DFT results

mBEEF gives a (010)-oriented Na₂AgCl₃ surface (space group No. 71) (11.1-Å-thick slab) an ionization energy of 6.12 eV.

HSE03 predicts that a freestanding sheet of PdSe₆I₂ (space group No. 2) (thickness 1 layer) has an ionization energy of 6.24 eV.

r2SCAN+D3(BJ)+SOC predicts that a (001)-oriented Ga₂Al₅N₇ surface (space group No. 12) (12.8-Å-thick slab) has an ionization energy of 5.30 eV.

mTASK gives a (010)-oriented LuMoO₄Cl surface (space group No. 2) (11.9-Å-thick slab) an ionization energy of 8.66 eV.